O vacancy near the SiO2/Si(001) interface (model 2), 0.3 Å into the amorphous SiO2 from interface 1, total charge +1, reaction: among the atoms of Si-H-Si, a step that breaks Si-H and forms Si-Si and O-H by DFT-r2SCAN (remark: one path at one site in one model; a more direct path may be much lower; only H's modes are counted; not checked against measurements) -> ZPE correction to the forward barrier (H) -0.134 eV, zero-point energy contribution to the forward reaction barrier for deuterium -0.095 eV, zero-point contribution to the barrier of the back reaction with hydrogen -0.190 eV, zero-point shift of the backward barrier, ²H -0.134 eV, ΔZPE of reaction for H 0.055 eV, change in reaction energy due to zero-point energy, deuterated 0.039 eV
a regular Zn-O bond near the interface of amorphous Al2O3 on amorphous InGaZn4O7, 0.1 Å into the amorphous InGaZn4O7 from interface 2, total charge 0, reaction: Zn-O + H2 → Zn-H + H-O by DFT-r2SCAN (remark: one path at one site in one model; only H's modes are counted; not checked against measurements) -> ZPE correction to the forward barrier (H) -0.048 eV, zero-point energy contribution to the forward reaction barrier for deuterium -0.034 eV, zero-point contribution to the barrier of the back reaction with hydrogen -0.104 eV, zero-point shift of the backward barrier, ²H -0.073 eV, ΔZPE of reaction for H 0.056 eV, change in reaction energy due to zero-point energy, deuterated 0.039 eV
a Si dangling bond (backed by three C) near the interface of SiO2 on 4H-SiC(11-20), 0.8 Å into the 4H-SiC from interface 2, total charge 0, reaction: Si-H → bare Si + H in a nearby bond by DFT-r2SCAN (remark: one path at one site in one model; the bonds that change differ from those named; an end point may not be fully relaxed; a higher saddle may be missing; more than one step, with one saddle converged; the path dips below its end; only H's modes are counted; the same calculation in HSE06 missed its lab check) -> ZPE correction to the forward barrier (H) -0.002 eV, zero-point energy contribution to the forward reaction barrier for deuterium -0.001 eV, zero-point contribution to the barrier of the back reaction with hydrogen -0.020 eV, zero-point shift of the backward barrier, ²H -0.014 eV, ΔZPE of reaction for H 0.019 eV, change in reaction energy due to zero-point energy, deuterated 0.013 eV
V_O near the interface of m-HfO2 (001) over amorphous SiO2, 0.2 Å into the monoclinic HfO2 from interface 1, total charge +2, reaction: H in the O vacancy + H on a nearby anion → the vacancy + H2 by DFT-r2SCAN (remark: one path at one site in one model; the bonds that change differ from those named; may include a change elsewhere in the stack; more than one step, with one saddle converged; only H's modes are counted; not checked against measurements) -> ZPE correction to the forward barrier (H) -0.135 eV, zero-point energy contribution to the forward reaction barrier for deuterium -0.096 eV, zero-point contribution to the barrier of the back reaction with hydrogen 0.080 eV, zero-point shift of the backward barrier, ²H 0.056 eV, ΔZPE of reaction for H -0.215 eV, change in reaction energy due to zero-point energy, deuterated -0.152 eV
As_2O≡Ga• defect near the interface of Al2O3 on cation-ended In0.5Ga0.5As(001), 0.5 Å into the In0.5Ga0.5As from interface 1, the upper cation-terminated (001) face of In0.5Ga0.5As against Al2O3, total charge +1, reaction: Ga-H + H on an anion → bare Ga + H2 by DFT-r2SCAN (remark: one path at one site in one model; only H's modes are counted, with one too many at the saddle; not checked against measurements) -> ZPE correction to the forward barrier (H) -0.096 eV, zero-point energy contribution to the forward reaction barrier for deuterium -0.068 eV, zero-point contribution to the barrier of the back reaction with hydrogen 0.067 eV, zero-point shift of the backward barrier, ²H 0.047 eV, ΔZPE of reaction for H -0.163 eV, change in reaction energy due to zero-point energy, deuterated -0.115 eV
near-interface N dangling bond back-bonded to two Si for Si3N4 on Si(001), 0.1 Å into the Si from interface 2, total charge +1, reaction: N-H → bare N + H in a nearby bond by DFT-r2SCAN (remark: one path at one site in one model; the products have a lower arrangement; a carrier stays in the bands, so the reacting atoms have another charge; only H's modes are counted; not checked against measurements) -> ZPE correction to the forward barrier (H) -0.147 eV, zero-point energy contribution to the forward reaction barrier for deuterium -0.104 eV, zero-point contribution to the barrier of the back reaction with hydrogen -0.038 eV, zero-point shift of the backward barrier, ²H -0.027 eV, ΔZPE of reaction for H -0.109 eV, change in reaction energy due to zero-point energy, deuterated -0.077 eV
a regular O atom near the interface of amorphous Al2O3 on β-Ga2O3(-201), 3.1 Å into the amorphous Al2O3 from interface 1, total charge +1, reaction: O-H → H on another O, sought towards the channel's middle by DFT-r2SCAN (remark: one path at one site in one model; only H's modes are counted, with one too many at the saddle; not checked against measurements) -> ZPE correction to the forward barrier (H) -0.094 eV, zero-point energy contribution to the forward reaction barrier for deuterium -0.066 eV, zero-point contribution to the barrier of the back reaction with hydrogen -0.087 eV, zero-point shift of the backward barrier, ²H -0.061 eV, ΔZPE of reaction for H -0.007 eV, change in reaction energy due to zero-point energy, deuterated -0.005 eV
nitrogen vacancy (V_N) in the vicinity of the Al2O3/Al0.25Ga0.75N(0001) interface, 1.5 Å into the Al0.25Ga0.75N from interface 1, the Ga face, (0001), of Al0.25Ga0.75N against Al2O3, total charge +1, reaction: the N vacancy + H2 → 2 H on its cations by DFT-r2SCAN (remark: one path at one site in one model; the H2 is bound to the site; the start is hardly a minimum; only H's modes are counted, with one too many at the saddle; not checked against measurements) -> ZPE correction to the forward barrier (H) -0.021 eV, zero-point energy contribution to the forward reaction barrier for deuterium -0.015 eV, zero-point contribution to the barrier of the back reaction with hydrogen 0.014 eV, zero-point shift of the backward barrier, ²H 0.010 eV, ΔZPE of reaction for H -0.035 eV, change in reaction energy due to zero-point energy, deuterated -0.025 eV
O vacancy in the vicinity of the a-InGaZnO4/a-Al2O3 interface, 0.4 Å into the amorphous Al2O3 from interface 2, total charge +2, reaction: H in the O vacancy + H on a nearby anion → the vacancy + H2 by DFT-r2SCAN (remark: one path at one site in one model; only H's modes are counted, with one too many at the saddle; not checked against measurements) -> ZPE correction to the forward barrier (H) -0.125 eV, zero-point energy contribution to the forward reaction barrier for deuterium -0.088 eV, zero-point contribution to the barrier of the back reaction with hydrogen -0.021 eV, zero-point shift of the backward barrier, ²H -0.015 eV, ΔZPE of reaction for H -0.103 eV, change in reaction energy due to zero-point energy, deuterated -0.073 eV
O vacancy in the vicinity of the a-Al2O3/a-HfO2 interface, 0.1 Å into the amorphous Al2O3 from interface 1, total charge 0, reaction: the O vacancy + H2 → 2 H on its cations by DFT-r2SCAN (remark: one path at one site in one model; may include a change elsewhere in the stack; only H's modes are counted, with one too many at the saddle; not checked against measurements) -> ZPE correction to the forward barrier (H) -0.056 eV, zero-point energy contribution to the forward reaction barrier for deuterium -0.040 eV, zero-point contribution to the barrier of the back reaction with hydrogen -0.047 eV, zero-point shift of the backward barrier, ²H -0.033 eV, ΔZPE of reaction for H -0.009 eV, change in reaction energy due to zero-point energy, deuterated -0.006 eV
an O vacancy near the interface of amorphous HfO2 on amorphous InGaZn4O7, 1.0 Å into the amorphous HfO2 from interface 1, total charge 0, reaction: the O vacancy + H2 → 2 H on its cations by DFT-r2SCAN (remark: one path at one site in one model; only H's modes are counted; not checked against measurements) -> ZPE correction to the forward barrier (H) -0.010 eV, zero-point energy contribution to the forward reaction barrier for deuterium -0.007 eV, zero-point contribution to the barrier of the back reaction with hydrogen -0.015 eV, zero-point shift of the backward barrier, ²H -0.010 eV, ΔZPE of reaction for H 0.005 eV, change in reaction energy due to zero-point energy, deuterated 0.004 eV
an O vacancy near the interface of amorphous SiO2 on amorphous InGaZnO4, 2.2 Å into the amorphous InGaZnO4 from interface 2, total charge 0, reaction: the O vacancy + H2 → 2 H on its cations by DFT-r2SCAN (remark: one path at one site in one model; an end point may not be fully relaxed; the products have a lower arrangement; only H's modes are counted; not checked against measurements) -> ZPE correction to the forward barrier (H) -0.108 eV, zero-point energy contribution to the forward reaction barrier for deuterium -0.076 eV, zero-point contribution to the barrier of the back reaction with hydrogen -0.069 eV, zero-point shift of the backward barrier, ²H -0.049 eV, ΔZPE of reaction for H -0.039 eV, change in reaction energy due to zero-point energy, deuterated -0.027 eV
V_O near the Al2O3/Si(001) interface, 0.2 Å into the amorphous Al2O3 from interface 1, the upper (001) face of Si against Al2O3, total charge +2, reaction: H in the O vacancy + H on a nearby anion → the vacancy + H2 by DFT-r2SCAN (remark: one path at one site in one model; may include a change elsewhere in the stack; only H's modes are counted; not checked against measurements) -> ZPE correction to the forward barrier (H) -0.165 eV, zero-point energy contribution to the forward reaction barrier for deuterium -0.117 eV, zero-point contribution to the barrier of the back reaction with hydrogen -0.043 eV, zero-point shift of the backward barrier, ²H -0.030 eV, ΔZPE of reaction for H -0.122 eV, change in reaction energy due to zero-point energy, deuterated -0.086 eV
an O vacancy near the interface of amorphous HfO2 on amorphous In3GaZn2O8, 0.5 Å into the amorphous In3GaZn2O8 from interface 1, total charge 0, reaction: the O vacancy + H2 → 2 H on its cations by DFT-r2SCAN (remark: one path at one site in one model; only H's modes are counted; not checked against measurements) -> ZPE correction to the forward barrier (H) -0.142 eV, zero-point energy contribution to the forward reaction barrier for deuterium -0.101 eV, zero-point contribution to the barrier of the back reaction with hydrogen -0.083 eV, zero-point shift of the backward barrier, ²H -0.058 eV, ΔZPE of reaction for H -0.060 eV, change in reaction energy due to zero-point energy, deuterated -0.042 eV
unsaturated bond on a Ga atom bonded to three N atoms, close to the interface of SiO2 on the polar faces of GaN, 0.7 Å into the GaN from interface 1, the Ga face, (0001), of GaN against SiO2, total charge 0, reaction: among the atoms of Ga• + HF, a step that breaks Ga-O, Ga-F, Ga-O and O-H and forms Ga-F and H-H by DFT-r2SCAN (remark: one path at one site in one model; a more direct path may be much lower; may include a change elsewhere in the stack; the start was held apart, and is no minimum; more than one step, with one saddle converged; the path dips below its start; the start differs between HSE06 and r2SCAN; only H's modes are counted; not checked against measurements) -> ZPE correction to the forward barrier (H) -0.188 eV, zero-point energy contribution to the forward reaction barrier for deuterium -0.133 eV, zero-point contribution to the barrier of the back reaction with hydrogen -0.155 eV, zero-point shift of the backward barrier, ²H -0.110 eV, ΔZPE of reaction for H -0.033 eV, change in reaction energy due to zero-point energy, deuterated -0.023 eV
O vacancy in the vicinity of the a-InGa3Zn2O8/a-Al2O3 interface, 2.0 Å into the amorphous Al2O3 from interface 1, total charge +1, reaction: H in the O vacancy → the vacancy + H on a nearby anion by DFT-r2SCAN (remark: one path at one site in one model; the products have a lower arrangement; only H's modes are counted; not checked against measurements) -> ZPE correction to the forward barrier (H) -0.077 eV, zero-point energy contribution to the forward reaction barrier for deuterium -0.055 eV, zero-point contribution to the barrier of the back reaction with hydrogen -0.158 eV, zero-point shift of the backward barrier, ²H -0.112 eV, ΔZPE of reaction for H 0.081 eV, change in reaction energy due to zero-point energy, deuterated 0.057 eV
regular Si-O bond near the interface of orthorhombic Hf0.5Zr0.5O2(100) on amorphous SiO2, 0.6 Å into the amorphous SiO2 from interface 1, total charge 0, reaction: among the atoms of Si-O + H2O, a step that breaks Hf-O, Hf-O and O-H and forms Hf-O and O-H by DFT-r2SCAN (remark: one path at one site in one model; a more direct path may be much lower; only H's modes are counted, with one too many at the saddle; not checked against measurements) -> ZPE correction to the forward barrier (H) -0.102 eV, zero-point energy contribution to the forward reaction barrier for deuterium -0.072 eV, zero-point contribution to the barrier of the back reaction with hydrogen -0.074 eV, zero-point shift of the backward barrier, ²H -0.053 eV, ΔZPE of reaction for H -0.028 eV, change in reaction energy due to zero-point energy, deuterated -0.020 eV
nitrogen dangling bond with two N–Si back bonds near the interface between SiO2 and Si3N4, 4.9 Å into the amorphous Si3N4 from interface 1, total charge 0, reaction: N-H → bare N + H on a nearby anion by DFT-r2SCAN (remark: one path at one site in one model; only H's modes are counted; not checked against measurements) -> ZPE correction to the forward barrier (H) -0.129 eV, zero-point energy contribution to the forward reaction barrier for deuterium -0.091 eV, zero-point contribution to the barrier of the back reaction with hydrogen -0.143 eV, zero-point shift of the backward barrier, ²H -0.101 eV, ΔZPE of reaction for H 0.014 eV, change in reaction energy due to zero-point energy, deuterated 0.010 eV
regular Si-N bond near the interface of Si3N4 on the polar faces of GaN, 1.1 Å into the amorphous Si3N4 from interface 2, the N face, (000-1), of GaN against Si3N4, total charge 0, reaction: Si-N + HF → Si-F + H-N by DFT-r2SCAN (remark: one path at one site in one model; the bonds that change differ from those named; may include a change elsewhere in the stack; only H's modes are counted, with one too many at the saddle; not checked against measurements) -> ZPE correction to the forward barrier (H) 0.030 eV, zero-point energy contribution to the forward reaction barrier for deuterium 0.021 eV, zero-point contribution to the barrier of the back reaction with hydrogen -0.016 eV, zero-point shift of the backward barrier, ²H -0.011 eV, ΔZPE of reaction for H 0.045 eV, change in reaction energy due to zero-point energy, deuterated 0.032 eV
SiO2/Si0.75Ge0.25(001) strained to Si, Si dangling bond (backed by two Si and one Ge, a model of the Pb1 centre) near the interface, 1.0 Å into the Si0.75Ge0.25 from interface 1, total charge 0, reaction: Si• + HCl → Si-Cl + H by DFT-r2SCAN (remark: one path at one site in one model; a route with other bond changes is lower; only H's modes are counted; not checked against measurements) -> ZPE correction to the forward barrier (H) -0.177 eV, zero-point energy contribution to the forward reaction barrier for deuterium -0.125 eV, zero-point contribution to the barrier of the back reaction with hydrogen 0.018 eV, zero-point shift of the backward barrier, ²H 0.013 eV, ΔZPE of reaction for H -0.195 eV, change in reaction energy due to zero-point energy, deuterated -0.138 eV
V_O near the Si4O5N2/Si(001) interface, 4.7 Å into the amorphous Si4O5N2 from interface 1, total charge 0, reaction: among the atoms of Si-Si + H2O, a step that breaks O-H and forms Si-H by DFT-r2SCAN (remark: one path at one site in one model; a more direct path may be much lower; may include a change elsewhere in the stack; only H's modes are counted, with one too many at the saddle; not checked against measurements) -> ZPE correction to the forward barrier (H) -0.033 eV, zero-point energy contribution to the forward reaction barrier for deuterium -0.024 eV, zero-point contribution to the barrier of the back reaction with hydrogen 0.038 eV, zero-point shift of the backward barrier, ²H 0.027 eV, ΔZPE of reaction for H -0.071 eV, change in reaction energy due to zero-point energy, deuterated -0.050 eV
an O vacancy near the interface of amorphous ZrO2 on amorphous Al2O3, 1.9 Å into the amorphous Al2O3 from interface 1, total charge +1, reaction: H in the O vacancy → the vacancy + H on a nearby anion by DFT-r2SCAN (remark: one path at one site in one model; the reactants have a lower arrangement; the products have a lower arrangement; only H's modes are counted; not checked against measurements) -> ZPE correction to the forward barrier (H) -0.055 eV, zero-point energy contribution to the forward reaction barrier for deuterium -0.039 eV, zero-point contribution to the barrier of the back reaction with hydrogen -0.154 eV, zero-point shift of the backward barrier, ²H -0.109 eV, ΔZPE of reaction for H 0.099 eV, change in reaction energy due to zero-point energy, deuterated 0.070 eV
Si dangling bond (back-bonded to two Ge and one Si) near the HfO2/SiO2/Si0.75Ge0.25(001) interface with Si0.75Ge0.25 strained to Si, 0.6 Å into the Si0.75Ge0.25 from interface 4, the lower (001) face of Si0.75Ge0.25 against SiO2, total charge 0, reaction: Si• + H2O → Si-OH + H by DFT-r2SCAN (remark: one path at one site in one model; the released atom ends up bonded, not free; may include a change elsewhere in the stack; only H's modes are counted; not checked against measurements) -> ZPE correction to the forward barrier (H) -0.229 eV, zero-point energy contribution to the forward reaction barrier for deuterium -0.162 eV, zero-point contribution to the barrier of the back reaction with hydrogen -0.128 eV, zero-point shift of the backward barrier, ²H -0.090 eV, ΔZPE of reaction for H -0.102 eV, change in reaction energy due to zero-point energy, deuterated -0.072 eV
V_O defect in the vicinity of the interface between Al2O3 and the Ga-terminated (001) surface of GaAs, 5.8 Å into the amorphous Al2O3 from interface 1, the upper cation-terminated (001) face of GaAs against Al2O3, total charge +1, reaction: H in the O vacancy → the vacancy + H on a nearby anion by DFT-r2SCAN (remark: one path at one site in one model; an end point may not be fully relaxed; only H's modes are counted; not checked against measurements) -> ZPE correction to the forward barrier (H) -0.046 eV, zero-point energy contribution to the forward reaction barrier for deuterium -0.033 eV, zero-point contribution to the barrier of the back reaction with hydrogen -0.166 eV, zero-point shift of the backward barrier, ²H -0.118 eV, ΔZPE of reaction for H 0.120 eV, change in reaction energy due to zero-point energy, deuterated 0.085 eV